DFT results

DFT (r2SCAN) predicts that an O atom (bonded to 2 In and 1 Ga; to 3 In and 1 Ga without the defect; 3.09 Å from the defect) at an O vacancy (charge +2; the missing O was bonded to 1 In and 2 Ga; nearest metals Ga at 1.8 Å, Ga at 2.3 Å, In at 2.5 Å, In at 3.1 Å and In at 3.4 Å) in amorphous In-Ga oxide (In:Ga = 1:1) (remark: such values missed their lab check; a learned potential made the glass) has a ¹⁷O quadrupole coupling C_Q (eQV_zz/h) of 4.74 MHz and an EFG asymmetry parameter η of 0.55. HSE06 on r2SCAN geometries predicts that an O atom (bonded to 2 Ga and 1 Zn; 3.07 Å from the defect) at interstitial H (charge +1; as a hydroxyl; nearest metals Ga at 2.3 Å, Ga at 2.4 Å, Ga at 2.6 Å, Zn at 2.6 Å and Zn at 3.0 Å) in amorphous gallium zinc oxide with an atomic Ga:Zn ratio of 2:1 (remark: such values missed their lab check; a learned potential made the glass) has a ¹⁷O quadrupole coupling C_Q (eQV_zz/h) of 5.68 MHz. DFT (r2SCAN) predicts that an O atom (bonded to 3 In; 2.61 Å from the defect) at an O vacancy with one H 2.5 Å away (charge -1; as H on metal; the missing O was bonded to 4 In; the metals nearest to the vacant site are In at 1.9 Å, In at 2.0 Å, In at 2.0 Å, In at 2.4 Å and In at 3.7 Å) in amorphous In-Ga-Zn oxide (In:Ga:Zn = 4:1:1) (remark: such values missed their lab check; a learned potential made the glass; the structure isn't a minimum in HSE06; it may ionize in a larger cell; metals trap two of the electrons, and in HSE06 such forms are almost never as stable as charge +1; includes a lasting rearrangement of the glass; the sign means little, as η is near 1) has a ¹⁷O quadrupole coupling C_Q (eQV_zz/h) of 4.44 MHz and an EFG asymmetry parameter η of 0.93. LAK on r2SCAN geometries predicts that an O atom (bonded to 2 In and 1 Zn; 3.13 Å from the defect) at an O vacancy holding one H (charge +1; as H on metal; the missing O was bonded to 3 In; nearest metals In at 2.1 Å, In at 2.2 Å, In at 2.6 Å, Ga at 2.7 Å and Ga at 3.2 Å) in a-InGaZnO (In:Ga:Zn = 2:1:3) (remark: such values missed their lab check; a learned potential made the glass) has a ¹⁷O quadrupole coupling C_Q (eQV_zz/h) of 2.82 MHz. DFT (r2SCAN) predicts that an O atom (bonded to 4 Zn; 3.33 Å from the defect) at an O vacancy (charge +2; the missing O was bonded to 1 In, 1 Ga and 2 Zn; nearest metals Ga at 2.2 Å, Zn at 2.2 Å, Zn at 2.3 Å, In at 2.5 Å and Zn at 2.9 Å) in a-InGaZnO (In:Ga:Zn = 1:3:6) (remark: such values missed their lab check; a learned potential made the glass) has a ¹⁷O quadrupole coupling C_Q (eQV_zz/h) of -2.88 MHz and an EFG asymmetry parameter η of 0.52. DFT (r2SCAN) predicts that an O atom (bonded to 2 In and 2 Zn; 2.52 Å from the defect) at an O vacancy with one H 2.4 Å away (charge -1; as H on metal; the missing O was bonded to 2 In and 2 Zn; the metals nearest to the vacant site are In at 1.8 Å, Zn at 2.2 Å, In at 2.4 Å, Zn at 2.4 Å and Zn at 3.5 Å) in amorphous indium zinc oxide with an atomic In:Zn ratio of 1:2 (remark: such values missed their lab check; a learned potential made the glass; it may ionize in a larger cell; metals trap two of the electrons, and in HSE06 such forms are almost never as stable as charge +1; the sign means little, as η is near 1) has a ¹⁷O quadrupole coupling C_Q (eQV_zz/h) of 2.51 MHz and an EFG asymmetry parameter η of 0.99. LAK on r2SCAN geometries predicts that an O atom (neighbours Zn at 1.92 Å (which has 4 O), Zn at 1.95 Å (3 O), Zn at 1.98 Å (4 O), Zn at 2.05 Å (4 O); 2.71 Å from the defect) at an O vacancy (charge 0; the missing O was bonded to 1 In and 3 Zn; nearest metals Zn at 1.5 Å, Zn at 1.5 Å, In at 2.1 Å, Zn at 2.5 Å and Zn at 3.0 Å) in amorphous indium zinc oxide with an atomic In:Zn ratio of 1:3 (remark: such values missed their lab check; a learned potential made the glass; it may ionize in a larger cell) has a ¹⁷O quadrupole coupling C_Q (eQV_zz/h) of 2.86 MHz and an EFG asymmetry parameter η of 0.27. HSE06 on r2SCAN geometries gives an O atom (bonded to 1 In and 2 Ga; 3.49 Å from the defect) at interstitial H (charge +1; as a hydroxyl; nearest metals Zn at 2.4 Å, In at 2.7 Å, In at 2.8 Å, Zn at 2.9 Å and Ga at 3.2 Å) in a-InGaZnO (In:Ga:Zn = 1:4:1) (remark: such values missed their lab check; a learned potential made the glass) a ¹⁷O quadrupole coupling C_Q (eQV_zz/h) of 5.13 MHz. DFT (r2SCAN) predicts that an O atom (bonded to 1 Ga and 2 Zn; 2.97 Å from the defect) at interstitial H (charge -1; as H on metal; nearest metals Zn at 1.6 Å, Zn at 1.6 Å, Ga at 3.0 Å, Zn at 3.5 Å and Zn at 3.6 Å) in amorphous gallium zinc oxide with an atomic Ga:Zn ratio of 1:2 (remark: such values missed their lab check; a learned potential made the glass; usually not the lowest form at this charge; includes a lasting rearrangement of the glass) has a ¹⁷O quadrupole coupling C_Q (eQV_zz/h) of 4.32 MHz and an EFG asymmetry parameter η of 0.56. HSE06 on r2SCAN geometries predicts that an O atom (bonded to 2 Ga and 1 Zn; 3.99 Å from the defect) at an O vacancy (charge +2; the missing O was bonded to 3 Ga and 1 Zn; nearest metals Ga at 1.9 Å, Ga at 2.3 Å, Zn at 2.5 Å, Ga at 2.8 Å and Ga at 3.0 Å) in amorphous Ga-Zn oxide (Ga:Zn = 5:1) (remark: such values missed their lab check; a learned potential made the glass; includes a lasting rearrangement of the glass) has a ¹⁷O quadrupole coupling C_Q (eQV_zz/h) of 6.39 MHz. r2SCAN with semicore states predicts that an O atom (bonded to 1 In and 2 Ga at 1.83 to 2.17 Å) in a-InGaZnO (In:Ga:Zn = 3:2:1) (pristine, quenched model 7) (remark: such values missed their lab check; a learned potential made the glass) has a ¹⁷O quadrupole coupling C_Q (eQV_zz/h) of 4.52 MHz. DFT (r2SCAN) gives an O atom (bonded to 4 Zn; 2.82 Å from the defect) at interstitial H (charge -1; as H on metal; nearest metals Zn at 1.7 Å, Zn at 1.7 Å, Zn at 2.6 Å, In at 2.6 Å and In at 3.3 Å) in amorphous indium zinc oxide with an atomic In:Zn ratio of 1:5 (remark: such values missed their lab check; a learned potential made the glass; usually not the lowest form at this charge) a ¹⁷O quadrupole coupling C_Q (eQV_zz/h) of -1.66 MHz and an EFG asymmetry parameter η of 0.45. LAK on r2SCAN geometries predicts that an O atom (bonded to 3 In at 2.09 to 2.16 Å) in amorphous indium gallium oxide with an atomic In:Ga ratio of 2:1 (pristine, quenched model 3) (remark: such values missed their lab check; a learned potential made the glass) has a ¹⁷O quadrupole coupling C_Q (eQV_zz/h) of 4.27 MHz. DFT (r2SCAN) gives an O atom (bonded to 1 In and 2 Ga; 3.56 Å from the defect) at an O vacancy holding one H (charge +1; as H on metal; the missing O was bonded to 1 In, 1 Ga and 1 Zn; nearest metals Zn at 2.0 Å, Ga at 2.0 Å, In at 2.9 Å, Ga at 3.1 Å and Ga at 3.2 Å) in a-InGaZnO (In:Ga:Zn = 1:2:1) (remark: such values missed their lab check; a learned potential made the glass) a ¹⁷O quadrupole coupling C_Q (eQV_zz/h) of 4.77 MHz and an EFG asymmetry parameter η of 0.08. r2SCAN with semicore states predicts that an O atom (bonded to 3 Ga at 1.85 to 2.09 Å) in Ga$_2$O$_3$ with an amorphous structure (pristine, quenched model 6) (remark: such values missed their lab check; a learned potential made the glass) has a ¹⁷O quadrupole coupling C_Q (eQV_zz/h) of 5.96 MHz. LAK on r2SCAN geometries gives an O atom (bonded to 2 In and 1 Zn at 2.02 to 2.34 Å) in amorphous indium zinc oxide with an atomic In:Zn ratio of 2:1 (pristine, quenched model 6) (remark: such values missed their lab check; a learned potential made the glass) a ¹⁷O quadrupole coupling C_Q (eQV_zz/h) of -4.86 MHz.